Calculated properties

Calculations on Zn2Si2O11P2 (P1) with r²SCAN yield a formation energy from the elements of -2.4 eV atom⁻¹.
With r²SCAN+rVV10, we obtain for AlZnSbSe (Pmm2) a formation energy from the elements of -0.5 eV atom⁻¹.
Calculations on InZnKBrCl3 (Pnma) with r²SCAN yield a formation energy from the elements of -1.5 eV atom⁻¹.
Calculations on LiCuF4 (Cmmm) with r²SCAN yield a formation energy from the elements of -2.2 eV atom⁻¹.